## surface reaction NO* → N* + O* on the Hf/N-terminated HfN(100) surface
harmonic transition-state theory on r²SCAN+rVV10//rev-vdW-DF2 results
remark: the same calculation in rev-vdW-DF2 missed its lab check on barriers; the path may rise further; only an estimate, as no saddle converged
decadic logarithm of the forward rate coefficient in s⁻¹ at 200 °C: 10.4
decadic logarithm of the forward rate coefficient in s⁻¹ at 300 °C: 10.8
decadic logarithm of the forward rate coefficient in s⁻¹ at 400 °C: 11.1
log10 of the backward rate constant in site⁻¹ s⁻¹ at 300 °C and unit coverages: -3.3

## reaction Ru(C6H6)(chd)* → Ru(cyclo[CH2CHCHCHCHCH])(C6H6)* + H* on Ru(10-11), chd: 1,3-cyclohexadiene
harmonic transition-state theory on rev-vdW-DF2 results
remark: this method missed its lab check on barriers
decadic logarithm of the forward rate coefficient in s⁻¹ at 200 °C: 6.2
decadic logarithm of the forward rate coefficient in s⁻¹ at 300 °C: 7.4
decadic logarithm of the forward rate coefficient in s⁻¹ at 400 °C: 8.3
common logarithm of the reaction probability per molecule striking the surface from the gas at 300 °C: 0.0